Within transition-state theory on optB88-vdW//r2SCAN+rVV10 (no better than guessing on published processes), the initial uptake of tetrakis(dimethylamido)hafnium after the inhibitor aniline (100 Pa; a layer with a one-molecule gap in each cell wherever it stays) on bare W(110) versus amorphous Si3N4 with 4.3 F and 4.3 NH per nm² (precursor supplied at 10 Pa) (remark: r2SCAN+rVV10 missed its lab check on sticking probabilities; first steps on ideal surfaces, not a film's selectivity; one patch of a glass that a learned potential made; the slab has a lower form; this approach missed its lab check on selectivity; uptake on W(110) may be too high) is found to have a log10 of the uptake rate on W(110) over that on fluorinated Si3N4 (150 °C) of 0.3.